Crystal & Symmetry & Case & Method & Remark & Average high-frequency dielectric constant & Mean long-wavelength refractive index \\
\hline
HgIn2SnI4 & C2/m & - & DFT (PBEsol) & doubtful & 10.96 & 3.311 \\
CsRbK₄Te₂H₂ & I4/mmm, No. 139 & -4.5% uniaxial deformation along [110] & r2SCAN+D3(BJ)-ATM & - & 3.681 & 1.919 \\